Simulation summary

| formula | space group | system | method | result | experiment |
|---|---|---|---|---|---|
| Mo2VReS8 | Imm2 | - | HSE06 | calculated smallest valence-to-conduction band gap at the same k-point 1.812 eV | - |
| InGa$_{5}$Te$_{3}$Se$_{3}$ | Cm | under biaxial strain of -0.5% in the (001) plane | M06-SX | calculated smallest valence-to-conduction band gap at the same k-point 1.764 eV | - |
| ilmenite-type ZnTiO3 | R-3 | +1% uniaxial strain along [0001], other dimensions held | HSE06 | calculated smallest valence-to-conduction band gap at the same k-point 4.843 eV; directionally averaged hole effective mass (harmonic mean) 1.352 m_e; E(ε) − E(0) 0.607 meV/atom; uniaxial tensile stress (negative in compression) 2.662 GPa | unstrained ZnTiO3 (R-3): band gap = 3.06 eV |
| RbAgSiCl$_{6}$ | P312 | - | HSE06 | calculated smallest valence-to-conduction band gap at the same k-point 4.300 eV; median of the optical transition energies 10.99 eV | - |
| YBiO$_{4}$ | I4$_{1}$/amd | under biaxial strain of -2.4% in the (001) plane | GGA-PBEsol | calculated smallest valence-to-conduction band gap at the same k-point 0.784 eV | - |
| CrVO4-type AlPO$_{4}$ | - | - | DD-RSH-CAM | calculated smallest valence-to-conduction band gap at the same k-point 9.809 eV | - |
| Ti$_{3}$Si$_{4}$C$_{7}$ | R3m | - | WC | calculated smallest valence-to-conduction band gap at the same k-point 1.173 eV | - |
| TiSn2S3Se3 | R3 | +2% uniaxial strain along [11-20] | PBEsol0 | calculated smallest valence-to-conduction band gap at the same k-point 1.893 eV | - |